Calculated properties

compound & symmetry & method & bulk modulus [GPa] \\
\hline
triclinic Ba16I48MgMn7 & P-1 & r2SCAN+U+rVV10 & 21 \\